CH3C(O)CHC(CH2)O(ads) on Si-precovered Ru(0001) with an Si areal density of 15.7 × 10^14 cm⁻², 1.59 nm² cell
functional: rev-vdW-DF2
remark: this method missed its lab check on clean surfaces; the search may have missed a lower arrangement of the layer
formation energy (against CH4(g), H2O(g) and H2(g)): 3.25 eV

NH2(ads) on F-precovered Mo(110) with an F areal density of 7.1 × 10^14 cm⁻², 1.12 nm² cell
functional: RPBE//rev-vdW-DF2
remark: the same calculation in rev-vdW-DF2 missed its lab check on clean surfaces
formation energy (against NH3(g) and H2(g)): -0.37 eV
change in adsorption energy from the clean surface (positive if weaker): 0.36 eV

one F atom replacing one O atom in a-InGaZnO4 at a reduced density of 5.24 g/cm³, at an O site originally bonded to Ga at 1.86 Å, Ga at 1.90 Å, Zn at 2.03 Å, Zn at 2.27 Å, Fermi level at the conduction band minimum, against ½F2 and ½O2
functional: r²SCAN
remark: a learned potential made the glass; not checked against measurements; one site in one model; the ion has left its site, so it's more like an interstitial near a neutral vacancy
formation energy (charge -1): 0.66 eV